Co₂ZrY (space group P4/mmm)
functional: GGA-PBEsol
formation energy: -0.23 eV/atom

M-TaYO₄, Br substituting for O (BrO) (3-fold site), substitution level 1/16
functional: LAK
remark: doubtful: differences from other cells or methods may come from unequal k-meshes, smearings or other settings
largest spin moment on one atom: 0.523 μB

CaNiSi2 (space group C2/c), As substituting for Si (4-fold site), 1 in 16
functional: GGA-PBEsol
substitution energy: 0.13 eV

Y₄SiSe₃ (space group I4/mmm)
functional: r²SCAN
density of states within about 0.4 eV of the Fermi level: 0.328 states/eV per atom